Calculated properties

| Formula | Symmetry | Case | Theory | Remark | Substitution energy [eV] |
|---|---|---|---|---|---|
| Sc3Al2N5 | R-3m | O substituting for N (site 3 of 3), 1 in 20 | GGA-PBEsol | - | -2.78 |
| Cd2 Hg1 S2 Se1 | Imm2, No. 44 | point defect $\mathrm{As_{Se}}$, site fraction 1/5 | MACE-MPA-0 (machine-learned potential) | - | 1.09 |
| Ca2AlGeAs | P-1 | P substituting for As, 1 in 6 | LDA | doubtful: it includes the strain energy of another functional's geometry | 0.03 |
| Mg1 Ni1 Si1 | I4/mmm, No. 139 | point defect $\mathrm{Ge_{Si}}$, site fraction 1/10 | HSE | doubtful: it includes the strain energy of another functional's geometry | 0.12 |
| Hg2 Mg1 Se5 Zn2 | I-4m2, No. 119 | point defect $\mathrm{Cu_{Zn}}$, site fraction 1/10 | MACE-MPA-0 (machine-learned potential) | - | 1.07 |
| Bi6 Ca1 La1 | P4/mmm, No. 123 | point defect $\mathrm{As_{Bi}}$ (next to 8 Bi and 4 Ca), site fraction 1/24 | r2SCAN+SOC | doubtful | -0.05 |
| Sr3Ga2Sn3 | P21/m | Ge substituting for Sn (9-fold site), 1 in 12 | r²SCAN | - | 0.18 |
| B3 Ba4 N6 Na1 | Im-3m, No. 229 | point defect $\mathrm{C_{N}}$, site fraction 1/12 | optB86b-vdW | doubtful: it includes the strain energy of another functional's geometry | 3.97 |
| auricupride (AuCu$_3$) | - | point defect $\mathrm{As_{Cu}}$, site fraction 1/24 | PET-OMAD-S (machine-learned potential) | - | 0.64 |
| Sr2Bi2O5 | P21/m | Zr substituting for Bi (site 1 of 2), 1 in 8 | r²SCAN | - | -4.41 |
| Pd1 Pt1 Sn1 | P-62m, No. 189 | point defect $\mathrm{Bi_{Sn}}$ (next to 6 Pd and 3 Pt), site fraction 1/9 | LDA | doubtful: it includes the strain energy of another functional's geometry | 1.17 |
| CaCo3B2 | P6/mmm | La substituting for Ca, 1 in 6 | SevenNet-l3i5 (machine-learned potential) | - | -0.32 |
| Nb3Se4 | P63/m | Lu substituting for Nb, 1 in 12 | r2SCAN+SOC | doubtful: it includes the strain energy of another functional's geometry | -1.65 |
| At6 Cs2 Po1 | Fm-3m, No. 225 | point defect $\mathrm{Te_{Po}}$, site fraction 1/4 | HSE | - | 0.56 |
| Si4 Sn1 | C2/c, No. 15 | point defect $\mathrm{Bi_{Si}}$ (site 2 of 4), site fraction 1/24 | GGA-PBEsol | doubtful | 0.96 |
| SrPdSi3 | I4mm | Sn substituting for Si (5-fold site), 1 in 27 | HSE | - | 0.24 |
| C1 S3 Y4 | I4/mmm, No. 139 | point defect $\mathrm{N_{S}}$ (site 1 of 2), site fraction 1/12 | PET-OMAD-S (machine-learned potential) | - | 1.48 |
| Ca1 Ge1 Mg1 | P4/nmm, No. 129 | point defect $\mathrm{Sb_{Ge}}$, site fraction 1/8 | HSE | doubtful: it includes the strain energy of another functional's geometry | -0.23 |
| yttrium orthoaluminate | Pnma, No. 62 | point defect $\mathrm{La_{Y}}$, site fraction 1/8 | mBEEF | doubtful: it includes the strain energy of another functional's geometry | 0.56 |
| Cd1 Cu1 Ga1 S3 | Cm, No. 8 | point defect $\mathrm{O_{S}}$ (next to 2 Cd, 1 Cu and 1 Ga), site fraction 1/18 | MACE-MPA-0 (machine-learned potential) | - | -1.09 |
| NiAs-type aluminum phosphide | - | point defect $\mathrm{Sn_{Al}}$, site fraction 1/36 | GGA-PBEsol | - | 1.33 |
| Al16 Ir7 Ti6 | Fm-3m, No. 225 | point defect $\mathrm{Cd_{Al}}$ (13-fold site), site fraction 1/16 | GGA-PBEsol | - | 1.72 |
| Hg5 Se7 Zn2 | P1, No. 1 | point defect $\mathrm{S_{Se}}$ (site 2 of 4), site fraction 1/14 | HSE | - | 0.11 |
| MgAl2O4 | Cmcm | Ni substituting for Mg, 1 in 6 | HSE | - | 3.06 |
| La3Pt4 | R-3 | Y substituting for La, 1 in 12 | HSE | doubtful: it includes the strain energy of another functional's geometry | -0.13 |
| C5 Mo1 Ti4 | R-3m, No. 166 | point defect $\mathrm{W_{Ti}}$ (site 1 of 2), site fraction 1/16 | HSE | doubtful: it includes the strain energy of another functional's geometry | 1.61 |
| Mn2 N1 P1 Y1 | Cmcm, No. 63 | point defect $\mathrm{La_{Y}}$, site fraction 1/6 | MACE-MPA-0 (machine-learned potential) | - | 0.46 |
| wurtsalt ZnZrN2 | P3m1 | Si substituting for N (6-fold site), 1 in 18 | r2SCAN+D3(BJ) | - | 4.34 |
| N2 Sc3 Zn1 | P6$_3$/mmc, No. 194 | point defect $\mathrm{Cd_{Zn}}$, site fraction 1/8 | HSE | - | -0.10 |
| As4 Co1 Ni3 Y2 | C222, No. 21 | point defect $\mathrm{Sn_{As}}$ (site 3 of 3), site fraction 1/12 | r2SCAN+rVV10 | doubtful: it includes the strain energy of another functional's geometry | 1.11 |
| As1 Ga2 In1 P2 | P3m1, No. 156 | point defect $\mathrm{C_{As}}$ (site 2 of 2), site fraction 1/6 | GGA-PBEsol | doubtful | 2.72 |
| YSc2Pt9 | P4/mmm | W substituting for Sc, 1 in 4 | MACE-MPA-0 (machine-learned potential) | - | 3.25 |